Computed values

r2SCAN ΔSCF on r2SCAN+rVV10 geometries gives a surface Zr atom (bonded to 6 O, and to S of the adsorbate; 1.1 Å below the adsorbate-free surface's top heavy atom) beside intact adsorbed EtSH on clean m-ZrO2(-111) (adsorbed at an areal density of 0.75/nm²) (remark: its lab check passed, but had no case like this; less sure for a transition metal in a compound) a zirconium 3d5/2 core-electron binding energy shift (ΔCEBE) from the same level in the substrate of 0.09 eV, a Zr 3d5/2 core-level shift excluding final-state screening, relative to the same line of the substrate of 0.13 eV and a final-state term of ΔEB(Zr 3d5/2) relative to the substrate peak of -0.04 eV. PBEsol ΔSCF on r2SCAN+rVV10 geometries gives a Zr atom (in C4H12N2Zr; bonded to 2 N, and to 2 O of the surface) of the adsorbed product of the step O-H* + O-Zr(NMe2)3* → (O)2Zr(NMe2)2* + HNMe2 (earlier: Zr(NMe2)4 binds at O-H and loses NMe2 as HNMe2) on a-SiO2 (4.1 OH/nm²) (adsorbed at an areal density of 0.69/nm²) (remark: not checked against measurements; one small patch, and a learned potential made the glass; the surface is metastable, as it has a lower form; the product may have lower forms; less sure for a transition metal in a compound) a core-level Zr 3d5/2 binding-energy shift (relative to Zr bonded to 4 N in gaseous Zr(NMe2)4) of 1.52 eV. PBEsol ΔSCF on r2SCAN+rVV10 geometries gives a Zr atom (bonded to 4 I, and to 3 O of the surface) of intact adsorbed ZrI4 on α-Al2O3 (0001) (hydroxylated, bridging OH: 15.3 nm⁻²) (adsorbed at an areal density of 0.73/nm²) (remark: not checked against measurements; less sure for a transition metal in a compound) a Zr 3d5/2 CLS relative to Zr coordinated to 4 I in an isolated ZrI4 molecule of -1.98 eV. PBEsol ΔSCF on r2SCAN+rVV10 geometries predicts that a Zr atom (bonded to 4 N, and to Al of the surface) of intact adsorbed Zr(NMe2)4 on clean (110) surface of RuAl (adsorbed at an areal density of 1.00/nm²) (remark: not checked against measurements; less sure for a transition metal in a compound) has a core-level Zr 3d5/2 binding-energy shift (relative to Zr bonded to 4 N in gaseous Zr(NMe2)4, after adding the adsorbate-free surface's work function) of -0.33 eV. PBEsol ΔSCF on r2SCAN+rVV10 geometries predicts that a Zr atom (bonded to 4 Cl, and to 2 N of the surface) of intact adsorbed ZrCl4 on amorphous Si3N4 with NH2 and NH surface densities of 4.3 and 4.3 nm⁻², respectively (adsorbed at an areal density of 0.86/nm²) (remark: not checked against measurements; one small patch, and a learned potential made the glass; the surface is metastable, as it has a lower form; less sure, as electrons probably drifted into a level that the hole pulls down; less sure for a transition metal in a compound) has a Zr 3d5/2 CLS relative to Zr coordinated to 4 Cl in an isolated ZrCl4 molecule of -3.15 eV. PBEsol ΔSCF on r2SCAN+rVV10 geometries predicts that a Zr atom (bonded to 4 Cl, and to 2 Si of the surface) of intact adsorbed ZrCl4 on adsorbate-free Si(100) with buckled Si-Si dimers in a p(2×2) arrangement (adsorbed at an areal density of 0.85/nm²) (remark: not checked against measurements; partly dissociated, with a bond stretched by over 18%; at best metastable, as a reacted form is lower; less sure, as electrons probably drifted into a level that the hole pulls down; less sure for a transition metal in a compound) has a Zr 3d5/2 CLS relative to Zr coordinated to 4 Cl in an isolated ZrCl4 molecule of -3.40 eV.